Calculated properties

Compound, Functional, Ir height above the topmost atoms of the clean surface [Å], Δr(Ir) relative to the lattice site [Å], Ir–Mo NN distance [Å], Ir–Si NN distance [Å], net charge on iridium (Bader partitioning) [e], Largest shift in a host atom's position [Å]
Ir in place of one Mo atom 4.1 Å below the Si-terminated Mo3Si(110) surface, rev-vdW-DF2, -4.11, 0.06, 2.50, 2.72, -1.04, 0.08